Simulation summary

HSE06 gives a hafnium–oxygen divacancy (VHf–VO) in o-HfO$_{2}$ (Pca2$_{1}$) (charge -3, spin 1/2, on the O site with 3 Hf at a mean 2.10 Å, about C1 symmetry, nucleus: Hf with 6 O at 2.02 to 2.24 Å, with the most spin) (remark: hardly checked against measurements for such a metal; the electron may be partly the host's own; the orbital term is left out, and may be large; the isotropic part lacks core polarization) a principal ¹⁷⁷Hf hyperfine value (smallest in size) of 221 MHz, a principal ¹⁷⁷Hf hyperfine value (middle in size) of 225 MHz and a principal ¹⁷⁷Hf hyperfine value (largest in size) of 256 MHz.